bare ($\bar{1}$11) surface of monoclinic HfO$_{2}$, surface O atom (bonded to 3 Hf; 2.5 Å below the surface's top heavy atom; one of 3 alike) / r2SCAN+rVV10 / shortest O–Hf bond length 1.99 Å / distance from O to its farthest bonded Hf neighbor 2.19 Å